First-principles data

## rhombohedral Ni2Pt3 intermetallic [R-3m, #166], (0001) face, slab: large
DFT-r2SCAN results
r²SCAN ΔE_ads(F): 0.87 eV

## tetragonal strontium magnesium gallium nitride (SrMg2Ga2N4) [P4/m, #83]
DFT-r2SCAN results
incompressibility: 130 GPa

## tetragonal Ba8 I1 Sb5 [I-4, #82]
an optimally tuned hybrid (PBE-based, with a spin-orbit correction) results
offset of the lowest direct gap above the band gap, calculated with the optimally tuned hybrid: 0.00 eV

## (0001)-oriented rhombohedral Ag3 Lu1 S6 Sb2 surface [R-3, #148]
r2SCAN+rVV10 results
γ_surf: 0.44 J/m^2